DFT results

With PBEsol on rescaled r2SCAN geometries, we obtain for an unsupported (100) film with a thickness of 1.1 nm, made of CoSi (space group P2_13) (20-atomic-layer slab, Co/Si termination on both sides, each cleaved 1.32 Å above the next Co/Si layer, in-plane current along the less conductive <100> direction at 300 K) (remark: not checked against measurements; functionals differ widely on its moments) a conductance per unit width in the ballistic limit of 3.71 G₀/nm, a ballistic conductance normalised to cross-sectional area of 0.262 ×10¹⁵ S/m², a ballistic conductance per area normalized to the bulk value of 3.47, a ratio of electrical conductivity to that of the bulk for a common constant relaxation time of 2.51 and a percentage of ballistic conductance carried by majority-spin electrons of 48 %. With ωB97M-V//ωB97X-D3(BJ), we obtain for the gas-phase dissociation ZrF(OH)2⁺ → Zr(OH)2⁺ + F (remark: not checked against measurements) a dissociation energy D_0 of 6.26 eV.